A vacancy of B in BN (F-43m) (charge -1, spin 1, about Cs symmetry, nucleus: B with 4 N at 1.51 to 1.58 Å, 1.51 Å from the atom with the most spin, mean of 2 alike) was studied in HSE06 hybrid DFT, where its quadrupole coupling eQVzz/h of ¹¹B equals -0.44 MHz, its field-gradient asymmetry η equals 0.73, its net spin on the atom (in its Voronoi cell) equals -0.007 electrons, its net s spin on the atom (in its PAW sphere) equals -0.004 electrons and its net p spin on the atom (in its PAW sphere) equals -0.012 electrons.
Within PBEsol on HSE06 geometries, the (B_C–H_i) defect complex in 4H-silicon carbide (P6_3mc, #186) (4H polytype, charge -1, spin 1/2, on the quasi-cubic site of C, about Cs symmetry, nucleus: B with 1 H at 1.31 Å and 4 Si at 1.93 to 1.99 Å, part of the defect, 1.31 Å from the atom with the most spin) (remark: this charge is never the stable one) is found to have a quadrupole coupling eQVzz/h of ¹¹B of 1.12 MHz and a net spin on the atom (in its Voronoi cell) of 0.066 electrons.
The (B_Si–Mn_i) defect complex in silicon-I (charge 0, spin 2, about Cs symmetry, nucleus: B with 4 Si at 2.08 to 2.15 Å and 1 Mn at 2.25 Å, part of the defect, 2.25 Å from the atom with the most spin) was studied in HSE06 hybrid DFT, where its quadrupole coupling eQVzz/h of ¹¹B equals -0.55 MHz, its field-gradient asymmetry η equals 0.25, its net spin on the atom (in its Voronoi cell) equals 0.043 electrons, its net s spin on the atom (in its PAW sphere) equals -0.004 electrons and its net p spin on the atom (in its PAW sphere) equals 0.017 electrons.
The (B_Si–B_Si) defect complex in alpha-quartz silica (charge -1, spin 1/2, about C1 symmetry, nucleus: B with 4 O at 1.43 to 1.59 Å, part of the defect, 1.59 Å from the atom with the most spin) was studied in HSE06 hybrid DFT, where its quadrupole coupling eQVzz/h of ¹¹B equals 1.13 MHz, its field-gradient asymmetry η equals 0.22, its net spin on the atom (in its Voronoi cell) equals -0.011 electrons, its net s spin on the atom (in its PAW sphere) equals -0.004 electrons and its net p spin on the atom (in its PAW sphere) equals -0.012 electrons.